Q: What does r2SCAN meta-GGA give for a Ga atom (bonded to 4 O; 3.10 Å from the defect) at an O vacancy holding one H (charge -1; as H on metal; the missing O was bonded to 3 Ga; nearest metals Ga at 1.8 Å, Ga at 1.8 Å, Ga at 1.9 Å, Zn at 3.6 Å and Ga at 3.6 Å) in a-Ga-Zn-O (cation ratio Ga:Zn = 5:1) (remark: not checked against measurements; a learned potential made the glass; metals trap two of the electrons; without the cell's charged background, about 0.2 eV higher per unit of positive charge; with the core hole its sign may differ)?
A: The initial-state Ga 1s binding-energy shift (relative to its element's mean in the defect-free film) is -0.24 eV and the initial-state Ga 1s binding-energy shift (relative to the same atom without the defect) is -0.06 eV.